Simulation summary

Q: What does PBEsol give for the band of the umbrella of CH3 bonded to N (2 modes per cell) at the reacting site before the step (O)2Hf(NEtMe)2* + H2O → (O)2Hf(NEtMe)(OH)* + HNEtMe (earlier: Hf(NEtMe)4 binds at O-H and loses NEtMe as HNEtMe, then the grafted group loses NEtMe as HNEtMe to another O-H) on OH-terminated amorphous SiO2 (4.1 OH nm⁻²) (simulation cell of 1.5 nm²) (remark: not checked against measurements; one small patch, and a learned potential made the glass)?
A: The absolute IR intensity A per cell (E-field perpendicular to the surface) is 0.6 km/mol.